DFT results

When a shorted capacitor of polar (Pca21) Hf0.5Zr0.5O2 (001) between Rh(001) electrodes (8 cation planes thick, ordered alloy, fcc Rh strained to fit the film, abrupt single-domain model, polarization counted from cubic fluorite) is calculated with LDA on r2SCAN+rVV10 geometries (remark: the same calculation in HSE06 missed its lab check; the electrode is strained by up to 6.2%; an electrode reconstructed), the conduction-band offset from the electrode Fermi level (P away from the interface) is 1.81 eV, the electron barrier height for polarization directed toward the interface is 2.46 eV, the hole barrier Φ_h at the interface with negative bound polarization charge is 2.18 eV and the hole injection barrier at the electrode to which the polarization points is 1.53 eV.